DFT results

[r2SCAN meta-GGA] RbCuF4 (P4/mbm, tetragonal): F p-orbital contribution to the top of the valence band = 68 %